Calculated properties

According to HSE06 + SOC, conduction electrons in SnCa2O2S2 (space group C2/m) has an absolute Seebeck coefficient S(T = 900 K) at doping level N = 1e+18 cm⁻³ of -737 uV/K, an absolute Seebeck coefficient S(T = 900 K) at doping level N = 1e+19 cm⁻³ of -539 uV/K, an absolute Seebeck coefficient S(T = 900 K) at doping level N = 1e+20 cm⁻³ of -341 uV/K and an absolute Seebeck coefficient S(T = 900 K) at doping level N = 1e+21 cm⁻³ of -148 uV/K.

At the r²SCAN + SOC level, conduction electrons in PtBa6S5 (space group C2/m) shows an absolute Seebeck coefficient S(T = 900 K) at doping level N = 1e+18 cm⁻³ of -766 uV/K, an absolute Seebeck coefficient S(T = 900 K) at doping level N = 1e+19 cm⁻³ of -567 uV/K, an absolute Seebeck coefficient S(T = 900 K) at doping level N = 1e+20 cm⁻³ of -368 uV/K and an absolute Seebeck coefficient S(T = 900 K) at doping level N = 1e+21 cm⁻³ of -166 uV/K.

According to r²SCAN + SOC, valence-band holes in BiY3O6 (space group R-3) has an absolute Seebeck coefficient S(T = 900 K) at doping level N = 1e+18 cm⁻³ of 746 uV/K, an absolute Seebeck coefficient S(T = 900 K) at doping level N = 1e+19 cm⁻³ of 547 uV/K, an absolute Seebeck coefficient S(T = 900 K) at doping level N = 1e+20 cm⁻³ of 348 uV/K and an absolute Seebeck coefficient S(T = 900 K) at doping level N = 1e+21 cm⁻³ of 140 uV/K.

According to HSE06, conduction electrons in W2CuNdO8 (space group P-1) has an absolute Seebeck coefficient S(T = 900 K) at doping level N = 1e+18 cm⁻³ of -728 uV/K, an absolute Seebeck coefficient S(T = 900 K) at doping level N = 1e+19 cm⁻³ of -530 uV/K, an absolute Seebeck coefficient S(T = 900 K) at doping level N = 1e+20 cm⁻³ of -332 uV/K and an absolute Seebeck coefficient S(T = 900 K) at doping level N = 1e+21 cm⁻³ of -145 uV/K.

According to r²SCAN + SOC, valence-band holes in NbCu3O4 (space group I-42m) (remark: The undoped crystal's own electrons and holes change the coefficient by 10 μV/K or more up to 10²¹ per cm³ at 300 K, up to 10²¹ at 600 K and up to 10²¹ at 900 K, and the second set's often at heavier doping and lower temperature too. Those values, of which some even have their sign reversed, hang on the overlap, and on giving electrons and holes the same relaxation time. r2SCAN can close a real gap. HSE06 gives these bands a gap of 1.35 eV) has an absolute Seebeck coefficient S(T = 900 K) at doping level N = 1e+18 cm⁻³ of -85 uV/K, an absolute Seebeck coefficient S(T = 900 K) at doping level N = 1e+19 cm⁻³ of -85 uV/K, an absolute Seebeck coefficient S(T = 900 K) at doping level N = 1e+20 cm⁻³ of -83 uV/K and an absolute Seebeck coefficient S(T = 900 K) at doping level N = 1e+21 cm⁻³ of -29 uV/K.

At the HSE06 + SOC level, conduction electrons in In2BaF8 (space group C2/m) shows an absolute Seebeck coefficient S(T = 900 K) at doping level N = 1e+18 cm⁻³ of -543 uV/K, an absolute Seebeck coefficient S(T = 900 K) at doping level N = 1e+19 cm⁻³ of -346 uV/K and an absolute Seebeck coefficient S(T = 900 K) at doping level N = 1e+20 cm⁻³ of -163 uV/K.

At the HSE06 + SOC level, conduction electrons in BaSbF5 (space group Pbcm) shows an absolute Seebeck coefficient S(T = 900 K) at doping level N = 1e+18 cm⁻³ of -676 uV/K, an absolute Seebeck coefficient S(T = 900 K) at doping level N = 1e+19 cm⁻³ of -478 uV/K, an absolute Seebeck coefficient S(T = 900 K) at doping level N = 1e+20 cm⁻³ of -286 uV/K and an absolute Seebeck coefficient S(T = 900 K) at doping level N = 1e+21 cm⁻³ of -109 uV/K.

At the r²SCAN + SOC level, electrons in PtSnS (space group Pca21) (remark: The undoped crystal's own electrons and holes change the coefficient by 10 μV/K or more up to 10¹⁹ per cm³ at 900 K, and the second set's often at heavier doping and lower temperature too. Those values hang on the gap, and on giving electrons and holes the same relaxation time. r2SCAN usually makes a gap too narrow. HSE06 gives these bands a gap of 1.03 eV) shows an absolute Seebeck coefficient S(T = 900 K) at doping level N = 1e+18 cm⁻³ of -300 uV/K, an absolute Seebeck coefficient S(T = 900 K) at doping level N = 1e+19 cm⁻³ of -428 uV/K, an absolute Seebeck coefficient S(T = 900 K) at doping level N = 1e+20 cm⁻³ of -259 uV/K and an absolute Seebeck coefficient S(T = 900 K) at doping level N = 1e+21 cm⁻³ of -122 uV/K.

According to HSE06 + SOC, valence-band holes in AlCd2AgS4 (space group I-42m) has an absolute Seebeck coefficient S(T = 900 K) at doping level N = 1e+18 cm⁻³ of 820 uV/K, an absolute Seebeck coefficient S(T = 900 K) at doping level N = 1e+19 cm⁻³ of 622 uV/K, an absolute Seebeck coefficient S(T = 900 K) at doping level N = 1e+20 cm⁻³ of 423 uV/K and an absolute Seebeck coefficient S(T = 900 K) at doping level N = 1e+21 cm⁻³ of 223 uV/K.

According to r²SCAN + SOC, valence-band holes in BaAs2O6 (space group C2/c) has an absolute Seebeck coefficient S(T = 900 K) at doping level N = 1e+18 cm⁻³ of 764 uV/K, an absolute Seebeck coefficient S(T = 900 K) at doping level N = 1e+19 cm⁻³ of 565 uV/K, an absolute Seebeck coefficient S(T = 900 K) at doping level N = 1e+20 cm⁻³ of 367 uV/K and an absolute Seebeck coefficient S(T = 900 K) at doping level N = 1e+21 cm⁻³ of 168 uV/K.

At the r²SCAN + SOC level, conduction electrons in Mg6Ge2Si (space group Immm) (remark: The undoped crystal's own electrons and holes change the coefficient by 10 μV/K or more up to 10¹⁹ per cm³ at 600 K and up to 10¹⁹ at 900 K, and the second set's often at heavier doping and lower temperature too. Those values hang on the gap, and on giving electrons and holes the same relaxation time. r2SCAN usually makes a gap too narrow. HSE06 gives these bands a gap of 0.47 eV) shows an absolute Seebeck coefficient S(T = 900 K) at doping level N = 1e+18 cm⁻³ of -57 uV/K, an absolute Seebeck coefficient S(T = 900 K) at doping level N = 1e+19 cm⁻³ of -188 uV/K, an absolute Seebeck coefficient S(T = 900 K) at doping level N = 1e+20 cm⁻³ of -212 uV/K and an absolute Seebeck coefficient S(T = 900 K) at doping level N = 1e+21 cm⁻³ of -95 uV/K.

At the r²SCAN + SOC level, valence-band holes in SnCdCu2Te2Se2 (space group Fmm2) (remark: The undoped crystal's own electrons and holes change the coefficient by 10 μV/K or more up to 10¹⁹ per cm³ at 300 K, up to 10²⁰ at 600 K and up to 10²⁰ at 900 K, and the second set's often at heavier doping and lower temperature too. Those values, of which some even have their sign reversed, hang on the overlap, and on giving electrons and holes the same relaxation time. r2SCAN can close a real gap. HSE06 gives these bands a gap of 0.39 eV) shows an absolute Seebeck coefficient S(T = 900 K) at doping level N = 1e+18 cm⁻³ of -31 uV/K, an absolute Seebeck coefficient S(T = 900 K) at doping level N = 1e+19 cm⁻³ of -18 uV/K, an absolute Seebeck coefficient S(T = 900 K) at doping level N = 1e+20 cm⁻³ of 102 uV/K and an absolute Seebeck coefficient S(T = 900 K) at doping level N = 1e+21 cm⁻³ of 127 uV/K.

According to r²SCAN + SOC, holes in Ba4PdO6 (space group R-3c) has an absolute Seebeck coefficient S(T = 900 K) at doping level N = 1e+18 cm⁻³ of 714 uV/K, an absolute Seebeck coefficient S(T = 900 K) at doping level N = 1e+19 cm⁻³ of 516 uV/K, an absolute Seebeck coefficient S(T = 900 K) at doping level N = 1e+20 cm⁻³ of 322 uV/K and an absolute Seebeck coefficient S(T = 900 K) at doping level N = 1e+21 cm⁻³ of 152 uV/K.

According to r²SCAN + SOC, valence-band holes in GaZn2AgSe4 (space group I-42m) has an absolute Seebeck coefficient S(T = 900 K) at doping level N = 1e+18 cm⁻³ of 713 uV/K, an absolute Seebeck coefficient S(T = 900 K) at doping level N = 1e+19 cm⁻³ of 519 uV/K, an absolute Seebeck coefficient S(T = 900 K) at doping level N = 1e+20 cm⁻³ of 326 uV/K and an absolute Seebeck coefficient S(T = 900 K) at doping level N = 1e+21 cm⁻³ of 158 uV/K.

According to HSE06 + SOC, holes in MgZn2WN4 (space group I-42m) has an absolute Seebeck coefficient S(T = 900 K) at doping level N = 1e+18 cm⁻³ of 814 uV/K, an absolute Seebeck coefficient S(T = 900 K) at doping level N = 1e+19 cm⁻³ of 616 uV/K, an absolute Seebeck coefficient S(T = 900 K) at doping level N = 1e+20 cm⁻³ of 419 uV/K and an absolute Seebeck coefficient S(T = 900 K) at doping level N = 1e+21 cm⁻³ of 232 uV/K.

According to r²SCAN + SOC, holes in MgBeSe2 (space group Cm) has an absolute Seebeck coefficient S(T = 900 K) at doping level N = 1e+18 cm⁻³ of 701 uV/K, an absolute Seebeck coefficient S(T = 900 K) at doping level N = 1e+19 cm⁻³ of 503 uV/K, an absolute Seebeck coefficient S(T = 900 K) at doping level N = 1e+20 cm⁻³ of 311 uV/K and an absolute Seebeck coefficient S(T = 900 K) at doping level N = 1e+21 cm⁻³ of 148 uV/K.

At the r²SCAN + SOC level, conduction electrons in NbLi2O3 (space group C2/m) (remark: The undoped crystal's own electrons and holes change the coefficient by 10 μV/K or more up to 10¹⁸ per cm³ at 600 K and up to 10¹⁹ at 900 K, and the second set's often at heavier doping and lower temperature too. Those values hang on the gap, and on giving electrons and holes the same relaxation time. r2SCAN usually makes a gap too narrow. HSE06 gives these bands a gap of 1.64 eV) shows an absolute Seebeck coefficient S(T = 900 K) at doping level N = 1e+18 cm⁻³ of -59 uV/K, an absolute Seebeck coefficient S(T = 900 K) at doping level N = 1e+19 cm⁻³ of -334 uV/K, an absolute Seebeck coefficient S(T = 900 K) at doping level N = 1e+20 cm⁻³ of -368 uV/K and an absolute Seebeck coefficient S(T = 900 K) at doping level N = 1e+21 cm⁻³ of -177 uV/K.

At the r²SCAN + SOC level, conduction electrons in Hf2ON2 (space group I4/mmm) shows an absolute Seebeck coefficient S(T = 900 K) at doping level N = 1e+18 cm⁻³ of -600 uV/K, an absolute Seebeck coefficient S(T = 900 K) at doping level N = 1e+19 cm⁻³ of -402 uV/K, an absolute Seebeck coefficient S(T = 900 K) at doping level N = 1e+20 cm⁻³ of -205 uV/K and an absolute Seebeck coefficient S(T = 900 K) at doping level N = 1e+21 cm⁻³ of -44 uV/K.

At the HSE06 + SOC level, electrons in beta-HgS (space group F-43m) shows an absolute Seebeck coefficient S(T = 900 K) at doping level N = 1e+18 cm⁻³ of -156 uV/K and an absolute Seebeck coefficient S(T = 900 K) at doping level N = 1e+19 cm⁻³ of -126 uV/K.

At the r²SCAN + SOC level, conduction electrons in AlGaZnSe4 (space group I-4) shows an absolute Seebeck coefficient S(T = 900 K) at doping level N = 1e+18 cm⁻³ of -470 uV/K, an absolute Seebeck coefficient S(T = 900 K) at doping level N = 1e+19 cm⁻³ of -282 uV/K and an absolute Seebeck coefficient S(T = 900 K) at doping level N = 1e+20 cm⁻³ of -150 uV/K.

According to HSE06 + SOC, conduction electrons in InGeSe3 (space group P-31m) has an absolute Seebeck coefficient S(T = 900 K) at doping level N = 1e+18 cm⁻³ of -393 uV/K, an absolute Seebeck coefficient S(T = 900 K) at doping level N = 1e+19 cm⁻³ of -206 uV/K and an absolute Seebeck coefficient S(T = 900 K) at doping level N = 1e+20 cm⁻³ of -82 uV/K.

At the HSE06 + SOC level, valence-band holes in ScO2 (scandium dioxide) (space group C2/m) shows an absolute Seebeck coefficient S(T = 900 K) at doping level N = 1e+18 cm⁻³ of 848 uV/K, an absolute Seebeck coefficient S(T = 900 K) at doping level N = 1e+19 cm⁻³ of 650 uV/K, an absolute Seebeck coefficient S(T = 900 K) at doping level N = 1e+20 cm⁻³ of 452 uV/K and an absolute Seebeck coefficient S(T = 900 K) at doping level N = 1e+21 cm⁻³ of 258 uV/K.

At the r²SCAN + SOC level, valence-band holes in Mo3MgS4 (space group P-1) (remark: The undoped crystal's own electrons and holes change the coefficient by 10 μV/K or more up to 10¹⁸ per cm³ at 900 K, and the second set's often at heavier doping and lower temperature too. Those values hang on the gap, and on giving electrons and holes the same relaxation time. r2SCAN usually makes a gap too narrow. HSE06 gives these bands a gap of 1.89 eV) shows an absolute Seebeck coefficient S(T = 900 K) at doping level N = 1e+18 cm⁻³ of 680 uV/K, an absolute Seebeck coefficient S(T = 900 K) at doping level N = 1e+19 cm⁻³ of 577 uV/K, an absolute Seebeck coefficient S(T = 900 K) at doping level N = 1e+20 cm⁻³ of 380 uV/K and an absolute Seebeck coefficient S(T = 900 K) at doping level N = 1e+21 cm⁻³ of 184 uV/K.

According to HSE06 + SOC, valence-band holes in Al2InAg3Se6 (space group I-4) has an absolute Seebeck coefficient S(T = 900 K) at doping level N = 1e+18 cm⁻³ of 714 uV/K, an absolute Seebeck coefficient S(T = 900 K) at doping level N = 1e+19 cm⁻³ of 516 uV/K, an absolute Seebeck coefficient S(T = 900 K) at doping level N = 1e+20 cm⁻³ of 321 uV/K and an absolute Seebeck coefficient S(T = 900 K) at doping level N = 1e+21 cm⁻³ of 146 uV/K.

According to r²SCAN + SOC, conduction electrons in GaMgAgTe3 (space group Cm) (remark: The undoped crystal's own electrons and holes change the coefficient by 10 μV/K or more up to 10¹⁸ per cm³ at 600 K and up to 10¹⁹ at 900 K, and the second set's often at heavier doping and lower temperature too. Those values hang on the gap, and on giving electrons and holes the same relaxation time. r2SCAN usually makes a gap too narrow. HSE06 gives these bands a gap of 0.97 eV) has an absolute Seebeck coefficient S(T = 900 K) at doping level N = 1e+18 cm⁻³ of -221 uV/K, an absolute Seebeck coefficient S(T = 900 K) at doping level N = 1e+19 cm⁻³ of -359 uV/K, an absolute Seebeck coefficient S(T = 900 K) at doping level N = 1e+20 cm⁻³ of -207 uV/K and an absolute Seebeck coefficient S(T = 900 K) at doping level N = 1e+21 cm⁻³ of -59 uV/K.

According to r²SCAN + SOC, valence-band holes in Rb3ScF6 (rubidium hexafluoroscandate) (space group Fm-3m) (remark: The holes are so heavy that they may hop rather than move in bands, which the calculation assumes) has an absolute Seebeck coefficient S(T = 900 K) at doping level N = 1e+18 cm⁻³ of 971 uV/K, an absolute Seebeck coefficient S(T = 900 K) at doping level N = 1e+19 cm⁻³ of 773 uV/K, an absolute Seebeck coefficient S(T = 900 K) at doping level N = 1e+20 cm⁻³ of 574 uV/K and an absolute Seebeck coefficient S(T = 900 K) at doping level N = 1e+21 cm⁻³ of 376 uV/K.

At the r²SCAN + SOC level, valence-band holes in GaAsO4 (gallium arsenate) (space group C2221) (remark: The holes are so heavy that they may hop rather than move in bands, which the calculation assumes) shows an absolute Seebeck coefficient S(T = 900 K) at doping level N = 1e+18 cm⁻³ of 872 uV/K, an absolute Seebeck coefficient S(T = 900 K) at doping level N = 1e+19 cm⁻³ of 674 uV/K, an absolute Seebeck coefficient S(T = 900 K) at doping level N = 1e+20 cm⁻³ of 476 uV/K and an absolute Seebeck coefficient S(T = 900 K) at doping level N = 1e+21 cm⁻³ of 278 uV/K.

According to r²SCAN + SOC, conduction electrons in In4Se3S (space group P63mc) has an absolute Seebeck coefficient S(T = 900 K) at doping level N = 1e+18 cm⁻³ of -392 uV/K, an absolute Seebeck coefficient S(T = 900 K) at doping level N = 1e+19 cm⁻³ of -207 uV/K and an absolute Seebeck coefficient S(T = 900 K) at doping level N = 1e+20 cm⁻³ of -83 uV/K.

According to HSE06 + SOC, conduction electrons in CuBSeS (space group I212121) has an absolute Seebeck coefficient S(T = 900 K) at doping level N = 1e+18 cm⁻³ of -614 uV/K, an absolute Seebeck coefficient S(T = 900 K) at doping level N = 1e+19 cm⁻³ of -417 uV/K, an absolute Seebeck coefficient S(T = 900 K) at doping level N = 1e+20 cm⁻³ of -228 uV/K and an absolute Seebeck coefficient S(T = 900 K) at doping level N = 1e+21 cm⁻³ of -84 uV/K.

At the r²SCAN + SOC level, valence-band holes in ReP3 (space group Pnma) (remark: The undoped crystal's own electrons and holes change the coefficient by 10 μV/K or more up to 10¹⁸ per cm³ at 300 K, up to 10²⁰ at 600 K and up to 10²⁰ at 900 K, and the second set's often at heavier doping and lower temperature too. Those values, of which some even have their sign reversed, hang on the gap, and on giving electrons and holes the same relaxation time. r2SCAN usually makes a gap too narrow. HSE06 gives these bands a gap of 0.39 eV) shows an absolute Seebeck coefficient S(T = 900 K) at doping level N = 1e+18 cm⁻³ of -50 uV/K, an absolute Seebeck coefficient S(T = 900 K) at doping level N = 1e+19 cm⁻³ of -36 uV/K, an absolute Seebeck coefficient S(T = 900 K) at doping level N = 1e+20 cm⁻³ of 76 uV/K and an absolute Seebeck coefficient S(T = 900 K) at doping level N = 1e+21 cm⁻³ of 112 uV/K.

At the HSE06 + SOC level, conduction electrons in Sn2Ru3Nb2 (space group R3m) shows an absolute Seebeck coefficient S(T = 900 K) at doping level N = 1e+18 cm⁻³ of -260 uV/K, an absolute Seebeck coefficient S(T = 900 K) at doping level N = 1e+19 cm⁻³ of -375 uV/K, an absolute Seebeck coefficient S(T = 900 K) at doping level N = 1e+20 cm⁻³ of -206 uV/K and an absolute Seebeck coefficient S(T = 900 K) at doping level N = 1e+21 cm⁻³ of -66 uV/K.

At the r²SCAN + SOC level, valence-band holes in BiAgBaTe3 (space group P21/m) (remark: The undoped crystal's own electrons and holes change the coefficient by 10 μV/K or more up to 10¹⁸ per cm³ at 300 K, up to 10¹⁹ at 600 K and up to 10²⁰ at 900 K, and the second set's often at heavier doping and lower temperature too. Those values, of which some even have their sign reversed, hang on the gap, and on giving electrons and holes the same relaxation time. r2SCAN usually makes a gap too narrow. HSE06 gives these bands a gap of 0.54 eV) shows an absolute Seebeck coefficient S(T = 900 K) at doping level N = 1e+18 cm⁻³ of -113 uV/K, an absolute Seebeck coefficient S(T = 900 K) at doping level N = 1e+19 cm⁻³ of -75 uV/K, an absolute Seebeck coefficient S(T = 900 K) at doping level N = 1e+20 cm⁻³ of 167 uV/K and an absolute Seebeck coefficient S(T = 900 K) at doping level N = 1e+21 cm⁻³ of 55 uV/K.